HSE06 on r2SCAN geometries run on an extra Ru atom in borosilicate glass with four B to 15 Si, charge -1, Fermi level at mid-gap, mean over cells' lowest sites (remark: not checked against measurements; the glass is a bond-switching model) finished: solution energy (against a free Ru atom) = 1.01 eV
DFT (r2SCAN) run on In-Ga-Zn oxide (amorphous, 1:3:2 metal atomic ratio), Ga atom (neighbours O at 1.85, 1.88, 1.89, 2.07 and 2.10 Å; nearest metal Ga at 3.08 Å; 4.73 Å from the defect) at an O vacancy (charge +1; the missing O was bonded to 1 In and 2 Ga; nearest metals Ga at 1.8 Å, Ga at 1.9 Å, In at 2.7 Å, Zn at 3.4 Å and In at 3.5 Å) (remark: not checked against measurements; a learned potential made the glass; this method's Ga and In couplings were 30 to 70% too small in two measured radicals; the isotropic part lacks core polarization; this form is never the stable one in HSE06) finished: isotropic ⁶⁹Ga hyperfine coupling = 59.6 MHz, principal ⁶⁹Ga hyperfine value (smallest in size) = 55.1 MHz, principal ⁶⁹Ga hyperfine value (middle in size) = 55.7 MHz, principal ⁶⁹Ga hyperfine value (largest in size) = 68.0 MHz